{"compound": "O3 Sr1 Zn2", "space_group": "Cmmm", "method": "HSE06", "calculated band gap [eV]": 1.79}
{"compound": "Cd4Hg2S4TeSe", "space_group": "P1", "system": "+4.5% biaxial strain in the (001) plane, other dimensions held", "method": "SCAN", "calculated band gap [eV]": 0.29}
{"compound": "wurtzite beryllium oxide", "system": "+6.75% shear strain between [1-100] and [11-20]", "observed": "unstrained BeO (P63mc): band gap 10.6 eV", "method": "r2SCAN", "calculated band gap [eV]": 8.34}
{"compound": "As1 Hg2 I2", "space_group": "P-1", "method": "HSE06+D3(BJ)", "calculated band gap [eV]": 2.28}
{"compound": "Cs3 F1 Te1", "space_group": "Pm-3m", "method": "DSH", "calculated band gap [eV]": 3.84}
{"compound": "ordered ZnSn0.5Si0.5As2", "space_group": "I-42m", "system": "at 1.5 GPa", "method": "HSE06", "calculated band gap [eV]": 0.80}
{"compound": "Ba2P", "space_group": "Pnnm", "method": "r2SCAN", "calculated band gap [eV]": 0.00}
{"compound": "tin sesquioxide", "space_group": "P2_1/c", "system": "-2.25% biaxial strain in the (001) plane", "method": "rVV10", "calculated band gap [eV]": 1.32}
{"compound": "Pt1 S2 Se2 Zr1", "space_group": "P-3m1", "method": "HSE12", "calculated band gap [eV]": 0.99}
{"compound": "As1 B3 P1 Sb1", "space_group": "P3m1", "method": "HSE06", "calculated band gap [eV]": 1.13}
{"compound": "Ge1 Hf2 N4", "space_group": "I-42d", "system": "-2.4% uniaxial strain along [001]", "method": "HSE06", "calculated band gap [eV]": 2.65}
{"compound": "magnesium indium oxide", "space_group": "Cmcm", "method": "r²SCAN0", "calculated band gap [eV]": 4.30}
{"compound": "Li5 Na1 O6", "space_group": "Cm", "method": "HSE06", "calculated band gap [eV]": 4.91}
{"compound": "Al1 Ga2 P3", "space_group": "C222", "method": "HSE06", "calculated band gap [eV]": 2.31}
{"compound": "vanadium diantimonide", "space_group": "I4/mcm", "method": "r²SCAN+rVV10", "calculated band gap [eV]": 0.00}
{"compound": "Al3 Rh1", "space_group": "Pm-3n", "method": "TM", "calculated band gap [eV]": 0.00}
{"compound": "S1 Sc2", "space_group": "P4/nmm", "system": "+0.75% biaxial strain in the (100) plane", "method": "HSE06", "calculated band gap [eV]": 0.00}
{"compound": "TeO2", "space_group": "Fdd2", "observed": "TeO2 (α, P41212): optical gap 3.75 eV", "method": "LDA", "calculated band gap [eV]": 3.10}
{"compound": "ordered Al1.5In0.5S3", "space_group": "R3", "method": "HSE06", "calculated band gap [eV]": 3.15}
{"compound": "ordered RbIBr0.5Cl0.5", "space_group": "Cm", "system": "+2.25% shear strain between [001] and [010]", "method": "B1WC", "calculated band gap [eV]": 3.00}
{"compound": "Br2 Gd1 I1", "space_group": "Cmcm", "method": "HSE06", "calculated band gap [eV]": 3.11}
{"compound": "Ga2 Mg2 S3 Te2", "space_group": "P-3m1", "system": "on the lattice of Mg2Al2S3Te2", "method": "PBEsol+D3", "calculated band gap [eV]": 1.42}
{"compound": "ordered NbNiSi0.25Ge0.75", "space_group": "I4mm", "system": "+1.5% uniaxial strain along [110]", "method": "r²SCAN+SOC", "calculated band gap [eV]": 0.00}
{"compound": "ordered AlSiAs0.25P0.75", "space_group": "Cm", "method": "HSE06", "calculated band gap [eV]": 1.69}